First-principles data

Formula, Space group, Theory, Net moment [μB/atom]
S3 Sb1 Sc1, "P2_1/m, no. 11", HSE06+D3, 0.00